Simulation summary

Within r²SCAN+SOC, the (11-20) surface of Ca2BiS (space group R-3m) (4.0 Å film) is found to have a calculated band gap of 0.00 eV.
Within r²SCAN+SOC, the (1 0 0) face of copper germanium sulfide (Cu₂GeS₃) (space group Imm2, No. 44) (film 9.4 angstroms in thickness) is found to have an E_vac − E_CBM of 4.89 eV.
The (1 0 0) face of Zr₅TiC₆ (space group C2/m, No. 12) (film 13.8 angstroms in thickness) was studied in vdW-DF-C09, where its calculated band gap equals 0.00 eV.
Within PET-OMat-S (machine-learned potential), Ca2Pd3Bi (space group R-3m) is found to have a K_0 of 75 GPa.
Within r2SCAN, the (1 1 0) face of Zr₂VN₂ (space group C2/m, No. 12) (film 8.2 angstroms in thickness) is found to have a surface formation energy of 2.72 J/m².
HfZr₂Cr₂N₅ (space group C2/m, No. 12) was studied in r2SCAN, where its atomic volume equals 11.0 Å^3/atom.
Within HSEsol, a freestanding sheet of MgPSe₃ (space group R-3, No. 148) (3L) is found to have a calculated band gap of 2.98 eV.
Within MVS, the (0 0 1) face of HfTi₅In₆ (space group Immm, No. 71) (film 19.0 angstroms in thickness) is found to have a DOS within ~0.2 eV of E_F of 0.894 states/eV per atom.